formula, symmetry, theory, ⟨d⟩ from the I site to its 12 NNs [Å]
ITa₂, No. 12, r2SCAN, 3.189